Computed values

| formula | space group | observed | method | calculated band gap [eV] |
|---|---|---|---|---|
| Li₂NbBiO₆ | R3̄ | - | HSE06@PBE | 2.99 |
| rock-salt gallium nitride | Fm3̄m | GaN (P63mc): band gap = 3.4 eV (bulk) | HSEsol | 1.76 |